| formula | space group | case | method | lowest optical phonon at the zone centre (negative if imaginary) [cm⁻¹] |
|---|---|---|---|---|
| D022 vanadium trialuminide | - | +6.75% shear strain between [100] and [001] | vdW-DF-cx | 216.1 |
| rhombohedral In2S2Se | R-3m, No. 166 | - | rVV10 | -61.94 |
| rhombohedral Al4BP5 | R3m, No. 160 | - | SevenNet-0 (machine-learned potential) | 69.44 |
| LaAgMgCd4 | P4/mmm | - | DFT (r2SCAN) | 22.69 |